Computed values

r2SCAN+rVV10 shifted to the HSE06 gap run on Pb2HgI4 (space group R-3m) finished: calculated absorption onset relative to the band gap = 0.34 eV, direct-transition absorption onset at α = 10 × 10⁴ cm⁻¹ = 3.24 eV, direct absorption coefficient at 589 nm = 0.00 per μm, ideal solar conversion efficiency of a 0.5 micron thick PV cell without phonon-assisted absorption = 7.9 %
r2SCAN shifted to the HSE06 gap run on Ba3SnTa2O9 (space group P-3m1) finished: calculated absorption onset relative to the band gap = 0.33 eV, direct-transition absorption onset at α = 10 × 10⁴ cm⁻¹ = 3.20 eV, direct absorption coefficient at 589 nm = 0.00 per μm, ideal solar conversion efficiency of a 0.5 micron thick PV cell without phonon-assisted absorption = 6.6 %
r2SCAN shifted to the HSE06 gap + spin-orbit coupling run on Bi2InS4I (space group C2/m) finished: calculated absorption onset relative to the band gap = 0.05 eV, direct-transition absorption onset at α = 10 × 10⁴ cm⁻¹ = 2.40 eV, direct absorption coefficient at 589 nm = 6.6 per μm, ideal solar conversion efficiency of a 0.5 micron thick PV cell without phonon-assisted absorption = 27.4 %
r2SCAN+rVV10 shifted to the HSE06 gap run on NaAlPo2 (space group I4/mcm) finished: calculated absorption onset relative to the band gap = 0.51 eV, direct-transition absorption onset at α = 10 × 10⁴ cm⁻¹ = 2.54 eV, direct absorption coefficient at 589 nm = 2.6 per μm, ideal solar conversion efficiency of a 0.5 micron thick PV cell without phonon-assisted absorption = 17.8 %
r2SCAN shifted to the HSE06 gap run on Li2HgRhF8 (space group Cmmm) finished: calculated absorption onset relative to the band gap = 0.00 eV, direct-transition absorption onset at α = 10 × 10⁴ cm⁻¹ = 4.15 eV, direct absorption coefficient at 589 nm = 4.9 per μm, ideal solar conversion efficiency of a 0.5 micron thick PV cell without phonon-assisted absorption = 16.4 %
r2SCAN+U+rVV10 shifted to the HSE06 gap run on TlVBr4 (space group C2/m) finished: calculated absorption onset relative to the band gap = 0.05 eV, direct-transition absorption onset at α = 10 × 10⁴ cm⁻¹ = 2.53 eV, direct absorption coefficient at 589 nm = 8.9 per μm, ideal solar conversion efficiency of a 0.5 micron thick PV cell without phonon-assisted absorption = 22.1 %
r2SCAN+rVV10 shifted to the HSE06 gap run on Ba3VBS7 (space group Pnma) finished: calculated absorption onset relative to the band gap = 0.17 eV, direct-transition absorption onset at α = 10 × 10⁴ cm⁻¹ = 2.88 eV, direct absorption coefficient at 589 nm = 0.00 per μm, ideal solar conversion efficiency of a 0.5 micron thick PV cell without phonon-assisted absorption = 13.9 %
r2SCAN+rVV10 shifted to the HSE06 gap run on Pb2Bi2Te4S (space group P-3m1) finished: calculated absorption onset relative to the band gap = 0.38 eV, direct-transition absorption onset at α = 10 × 10⁴ cm⁻¹ = 1.65 eV, direct absorption coefficient at 589 nm = 53 per μm, ideal solar conversion efficiency of a 0.5 micron thick PV cell without phonon-assisted absorption = 23.8 %
r2SCAN+rVV10 shifted to the HSE06 gap run on InAl2Br8 (space group C2/m) finished: calculated absorption onset relative to the band gap = 0.08 eV, direct-transition absorption onset at α = 10 × 10⁴ cm⁻¹ = 0.99 eV, direct absorption coefficient at 589 nm = 0.00 per μm
r2SCAN shifted to the HSE06 gap run on Li2AgNp3S8 (space group R3m) finished: calculated absorption onset relative to the band gap = 0.20 eV, direct-transition absorption onset at α = 10 × 10⁴ cm⁻¹ = 1.47 eV, direct absorption coefficient at 589 nm = 12 per μm, ideal solar conversion efficiency of a 0.5 micron thick PV cell without phonon-assisted absorption = 26.0 %
r2SCAN shifted to the HSE06 gap run on wurtzite gallium phosphide (space group P63mc) finished: calculated absorption onset relative to the band gap = 0.73 eV, direct-transition absorption onset at α = 10 × 10⁴ cm⁻¹ = 3.51 eV, direct absorption coefficient at 589 nm = 0.00 per μm, ideal solar conversion efficiency of a 0.5 micron thick PV cell without phonon-assisted absorption = 4.5 %
r2SCAN+U shifted to the HSE06 gap run on BiNiPuO6 (space group P-31c) finished: calculated absorption onset relative to the band gap = 0.13 eV, direct-transition absorption onset at α = 10 × 10⁴ cm⁻¹ = 2.21 eV, direct absorption coefficient at 589 nm = 2.6 per μm, ideal solar conversion efficiency of a 0.5 micron thick PV cell without phonon-assisted absorption = 19.6 %
r2SCAN+rVV10 shifted to the HSE06 gap run on ordered BiOI0.5Cl0.5 (space group P4mm) finished: calculated absorption onset relative to the band gap = 0.77 eV, direct-transition absorption onset at α = 10 × 10⁴ cm⁻¹ = 3.93 eV, direct absorption coefficient at 589 nm = 0.00 per μm, ideal solar conversion efficiency of a 0.5 micron thick PV cell without phonon-assisted absorption = 2.9 %
r2SCAN shifted to the HSE06 gap + spin-orbit coupling run on MgInGaTe4 (space group I-4) finished: calculated absorption onset relative to the band gap = 0.06 eV, direct-transition absorption onset at α = 10 × 10⁴ cm⁻¹ = 2.50 eV, direct absorption coefficient at 589 nm = 2.5 per μm, ideal solar conversion efficiency of a 0.5 micron thick PV cell without phonon-assisted absorption = 23.1 %
r2SCAN+rVV10 shifted to the HSE06 gap run on Na2CdUSe4 (space group P2/m) finished: calculated absorption onset relative to the band gap = 0.36 eV, direct-transition absorption onset at α = 10 × 10⁴ cm⁻¹ = 3.12 eV, direct absorption coefficient at 589 nm = 0.00 per μm, ideal solar conversion efficiency of a 0.5 micron thick PV cell without phonon-assisted absorption = 9.1 %
r2SCAN shifted to the HSE06 gap run on Li2TiSe3 (space group C2/m) finished: calculated absorption onset relative to the band gap = 0.29 eV, direct-transition absorption onset at α = 10 × 10⁴ cm⁻¹ = 1.57 eV, direct absorption coefficient at 589 nm = 28 per μm, ideal solar conversion efficiency of a 0.5 micron thick PV cell without phonon-assisted absorption = 24.7 %